Si(111) surface with each topmost Si atom bonded to one Cl atom, etch step (*Si)3SiCl + MeOH(g) → (*Si)3Si(OCH3) + HCl(g) (MeOH replacing Cl), supercell cross-section 1.15 nm² by HSE06-D3(BJ)//r2SCAN+rVV10 (remark: r2SCAN+rVV10 missed its lab check on barriers) → activation energy E_a with respect to the adsorbed reactant state 1.76 eV, saddle-point energy relative to the separated-reactant asymptote 1.58 eV, reverse barrier height measured from the adsorbed product state 1.62 eV, overall energy barrier (largest increase from any state to a subsequent one, including desorption) 1.76 eV
gas-phase dissociative electron attachment e⁻ + MoO2Cl2(NHMe2) → MoO2Cl2⁻ + HNMe2 by ωB97M-V//ωB97X-D3(BJ) (remark: not checked against measurements) → E_th (thermochemical, 0 K) -1.85 eV
α-cristobalite SiO2(101) with 4.9 single silanols per nm², O atom (in C13H17HfO4; bonded to 2 O) of the adsorbed product of the step O-Hf(MeCp)2(OMe)* + O3 → O-Hf(MeCp)(OMe)(MeCpO3)* (earlier: Hf(MeCp)2Me(OMe) binds at O-H and loses Me as CH4), coverage 0.61 per nm² by HSE06 ΔSCF on r2SCAN+rVV10 geometries (remark: not checked against measurements; the product may have lower forms; less sure, as electrons probably drifted into a level that the hole pulls down) → core-level O 1s binding-energy shift (relative to O bonded to 2 O in gaseous O3) -7.16 eV
4H-SiC(0001) covered with H, reaction CH4(g) + H* → CH3* + H2(g) (exchange with a surface group; the two bonds swap partners) at a surface Si atom, periodic surface cell, 0.98 nm² by transition-state theory on rev-vdW-DF2//r2SCAN+rVV10 (remark: not checked against measurements) → log10(rate/s⁻¹) per free site from the gas at 1 Torr, 1100 °C -8.3, log10(rate/s⁻¹) per free site from the gas at 1 Torr, 1350 °C -6.4, log10(rate/s⁻¹) per free site from the gas at 1 Torr, 1600 °C -5.0